Simulation summary

Sc3In3AlN7 [Cm], +2% biaxial strain in the (001) plane | DFT (r2SCAN) | longest distance from Al to its first shell of neighbours: 2.254 Å | strain normal to the (001) plane: -0.991 %
orthorhombic Ag<sub>3</sub>Al<sub>5</sub> [Amm2], +0.75% [001] uniaxial strain | DFT (PBEsol) | longest distance from Al to its first shell of neighbours: 2.888 Å | mean transverse strain: -0.287 %